Computed values

At the HSE level, interstitial H in amorphous InGaZnO4 of low density (5.53 g/cm³) (168-atom sample no. 1, Fermi level at the conduction band minimum, against ½H2) (remark: a learned potential made the glass; not checked against measurements; includes a lasting rearrangement of the glass) shows a minimum formation energy across sites in the -1 charge state (O–H configuration with two electrons trapped nearby) of -0.14 eV.